Calculated properties

- orthorhombic AlBIn2Sb4 (Amm2): hybrid DFT (HSE06) ΔH_f 0.07 eV atom⁻¹
- rhombohedral BiInSe3 (R3m): HSE06+D3(BJ) ΔH_f -0.52 eV atom⁻¹
- rhombohedral ordered Mg0.5Hg0.5O (R-3m): DFT (PBEsol) ΔH_f -1.60 eV atom⁻¹
- Sc2ZrAlC (P4/mmm): DFT (LDA) ΔH_f -0.64 eV atom⁻¹
- rhombohedral Al8Ti3Y (R3m): SOGGA ΔH_f -0.35 eV atom⁻¹
- triclinic GeP4RuSn3 (P1): DFT (r2SCAN) ΔH_f -0.18 eV atom⁻¹
- hexagonal La2O6ScY (P-6m2): r²SCAN+D3(BJ)-ATM ΔH_f -3.47 eV atom⁻¹
- tetragonal Al2Au3Sc (P4/mmm): rSCAN (remark: doubtful: it includes the strain energy of another functional's geometry) ΔH_f -0.53 eV atom⁻¹
- tetragonal IrMoSr (P4/nmm): DFT (LDA) ΔH_f -0.03 eV atom⁻¹
- tetragonal AlFe2 (I4/mcm): SOGGA ΔH_f 0.11 eV atom⁻¹
- monoclinic B3CNb2Zr4 (C2): DFT (LDA) (remark: doubtful: it includes the strain energy of another functional's geometry) ΔH_f -0.41 eV atom⁻¹
- BaMg2Pt (R3m): DFT (r2SCAN) ΔH_f -0.53 eV atom⁻¹
- triclinic Se3SiTl2 (P-1): DFT (PBEsol) ΔH_f -0.43 eV atom⁻¹
- monoclinic BaK2S2Se2Sn (C2): DFT (LDA) (remark: doubtful: it includes the strain energy of another functional's geometry) ΔH_f -1.18 eV atom⁻¹
- orthorhombic Cs2O2Pd (Cmc2_1): hybrid DFT (HSE06) ΔH_f -0.88 eV atom⁻¹
- BeCuGaTe3 (Cm): DFT (PBEsol) ΔH_f -0.25 eV atom⁻¹